Computed values

| compound | functional | remark | refractive index (1550 nm) |
|---|---|---|---|
| amorphous Ga24Ge31Sb10Te35 (at.%) | r²SCAN with HSE06's shift | a learned potential made the glass | 4.370 |